Q: What does TM give for MnPd2Au (#225)?
A: The density of states within about 0.2 eV of the Fermi level is 0.237 states/eV per atom, the mean Fermi velocity is 7.474 10⁵ m/s, the spin polarisation near the Fermi level is -0.13 % and the largest spin moment on one atom is 4.045 μB.

Q: What does Stillinger-Weber (force field) give for ordered Hg0.2Zn0.8S (#82)?
A: The elastic constant C44 is 28.07 GPa, the Poisson's ratio (Hill average) is 0.365, the longitudinal speed of sound in a polycrystal is 4.812 km/s, the transverse speed of sound in a polycrystal is 2.221 km/s and the elastic Debye temperature is 271.0 K.

Q: What does DFT-HSE06 give for RbAu2PSe4 (I222) (+2.25% biaxial strain in the (001) plane) (remark: doubtful: two programs disagree under PBEsol)?
A: The longest distance from Se to its first shell of neighbours is 2.449 Å.

Q: What does DFT-PBEsol give for Ni8In (#139) (spins ferromagnetic)?
A: The formation energy is -0.01 eV per atom.

Task: estimate the DFT-PBEsol result for Au2MnF6 (#12).
Answer: lowest optical phonon at the zone centre (negative if imaginary) 15.28 cm⁻¹

Q: What does DFT-r2SCAN give for BaSrLaTaO6 (Cm) (remark: doubtful)?
A: The hole mass (harmonic mean over directions) is 3.317 m_e.

Task: estimate the GFN1-xTB (tight binding) result for ordered In0.75Al0.25P0.75As0.25 (#156) (-2.25% biaxial strain in the (0001) plane).
Answer: energy relative to the unstrained cell 9.628 meV/atom and mean in-plane stress, positive in tension -2.737 GPa

Q: What does DFT-PBEsol give for Nb2MoO8 (Cmm2) (+1% biaxial strain in the (001) plane)?
A: The mean electron effective mass is 1.38 electron masses.

Task: estimate the TM result for NbSb (#198).
Answer: calculated band gap 0.00 eV

Task: estimate the DFT-r2SCAN result for Sr4Hf3O10 (#139) (+0.5% biaxial strain in the (110) plane).
Answer: volume 14.5 Å³ per atom

Q: What does MN15-L give for Fe5Co2Pt (I-4m2) (remark: doubtful: the cells may differ in a second way, such as a distortion that only some of them made, so their differences needn't come from the stated change)?
A: The density of states within about 0.2 eV of the Fermi level is 0.624 states/eV per atom, the spin polarisation near the Fermi level is -61.54 % and the largest spin moment on one atom is 3.064 μB.

Q: What does M06 give for Ga8As7Sb (I-42m)?
A: The calculated smallest direct gap is 1.384 eV.

Q: What does DD-PBE0 give for ordered Cs0.5Rb0.5HCl2 (#97) (at 0.5 GPa)?
A: The calculated band gap is 8.60 eV.

Task: estimate the MACE-MPA-0 (machine-learned potential) result for FeNi3S4 (#215) (+1% biaxial strain in the (001) plane).
Answer: energy relative to the unstrained cell 1.244 meV/atom and mean in-plane stress, positive in tension 1.172 GPa

Q: What does OFR2 give for TaFeIrNi (#47) (remark: doubtful: it includes the strain energy of another functional's geometry)?
A: The formation energy is -0.39 eV per atom.

Q: What does PET-OMat-S (machine-learned potential) give for HgSnSeTe (R3m) (remark: doubtful: it includes the strain energy of another functional's geometry)?
A: The energy relative to the Amm2 structure is -64.90 meV/atom.